formula & space group & case & functional & remark & result \\
\hline
Y2PTe & P63/mmc & (0001) surface, ending in half a plane of Te over Y & r2SCAN+rVV10 & - & tensile surface stress averaged over directions 0.4 N/m \\
(100)-oriented LiCa2InGe2 surface & Pnma, #62 & outermost layer Li (out of LiCa), subsurface Ca (out of LiCa) and CaIn, from the bulk band edges & r²SCAN & - & ionization energy 2.36 eV \\
wurtzite aluminum nitride & - & substitutional Ge impurity at the Al site adjacent to a substitutional Ti impurity at the Al site & PBE0 & - & binding energy (positive if they attract) (Ge_Al(+1) + Ti_Al(+1) → Ge_Al–Ti_Al(+2)) -0.57 eV; binding energy (positive if they attract) (Ge_Al(+1) + Ti_Al(0) → Ge_Al–Ti_Al(+1)) 0.09 eV; binding energy (positive if they attract) (Ge_Al(-1) + Ti_Al(0) → Ge_Al–Ti_Al(-1)) 0.78 eV; binding energy (positive if they attract) (Ge_Al(-1) + Ti_Al(-1) → Ge_Al–Ti_Al(-2)) 0.22 eV \\
alpha-germanium nitride & - & substitutional Ni impurity at the Ge site, Wyck. 6c, x/a = 0.08, y/b = 0.51, z/c = 0 & r2SCAN with HSE06 band edges & further charges may be stable & transition level above valence band (+1/0) 0.45 eV; transition level below conduction band (+1/0) 3.35 eV; transition level above valence band (0/-1) 1.25 eV; transition level below conduction band (0/-1) 2.55 eV; transition level above valence band (-1/-2) 2.98 eV; transition level below conduction band (-1/-2) 0.81 eV \\